Simulation summary

crystal & functional & remark & nearest W neighbor distance at the minimum-energy binding site [Å] & adsorption height at the most stable site, measured from the clean surface's topmost atom [Å] & Bader partial charge at the energetically preferred site [e] & absolute Hirshfeld spin moment of the adatom at its most stable site [μB] \\
\hline
a single W adatom on W(110) with Al in a quarter of its top layer & r2SCAN+rVV10 & the added element's arrangement is assumed & 2.46 & 1.61 & -0.37 & 0.00 \\
isolated Ir adatom on the clean, W-terminated WC(0001) surface & r2SCAN+rVV10 & - & 2.49 & 1.85 & -0.84 & 0.42 \\